Calculated properties

Zn2Sr2Sb2O [P63/mmc] was studied in PET-OMAD-S (machine-learned potential) (remark: without LO-TO splitting), where its top zone-centre optical mode equals 493 cm-1. AlSc2YN4 [Cmmm] (under biaxial strain of +1.2% in the (010) plane) was studied in PBEsol on HSE06 bands with spin–orbit coupling, where its orientation-averaged electron mobility at 300 K equals 598.5 cm² V⁻¹ s⁻¹, its mean μ_e in the strained plane at 300 K equals 675.3 cm² V⁻¹ s⁻¹, its electron mobility perpendicular to the strained plane at 300 K equals 445.0 cm² V⁻¹ s⁻¹, its 300 K hole mobility μ_p, avg. over crystal directions equals 327.4 cm² V⁻¹ s⁻¹, its μ_h (strain-plane average, 300 K) equals 388.2 cm² V⁻¹ s⁻¹ and its hole drift mobility perpendicular to the plane of strain (T = 300 K) equals 205.8 cm² V⁻¹ s⁻¹. Within r2SCAN meta-GGA, InAu6Mg [P-6m2] is found to have a volume per atom of 17.8 Å³ per atom. ordered CsSnBr2.5Cl0.5 [Pmc21] was studied in r2SCAN meta-GGA (remark: doubtful: the cell and its end members may not have kept one structure), where its CsSnBr3–CsSnCl3 mixing energy (Pnma endmembers as reference) equals 5.987 meV atom⁻¹. Ir4YSr [F-43m] was studied in PET-MAD-S 1.6 (machine-learned potential), where its lowest optical-branch frequency at the BZ center (negative for an imaginary mode) equals 51.77 cm-1. Within DFT (PBEsol), Al5N2PAs2 [Cm] is found to have a volume per atom of 16.3 Å³ per atom. Within HSE06 hybrid DFT, Mg2Zr3TiO10 [Cm] is found to have an average distance d_avg from Ti to the 6 nearest atoms of 1.999 Å and an average distance d_avg from Zr to the 6 nearest atoms of 2.093 Å. Within HSE06 hybrid DFT, ordered In0.5Ga0.5As [Cm] (under biaxial strain of +0.75% in the (001) plane) is found to have a calculated energy band gap of 0.62 eV. Experiment gives unstrained In0.5Ga0.5As (alloy, F-43m) a band gap of 0.75 eV.